r²SCAN+rVV10 predicts that C14H16CuF6N8O6S2 (space group P-1, triclinic) has an average volume per atom of 10 Å^3/atom.